HgZnTe2 in P1, neutral Te vacancy (site 5 of 6), 24-atom cell, from the pure elements
functional: DFT-PBEsol
defect formation enthalpy ΔH_f: 1.32 eV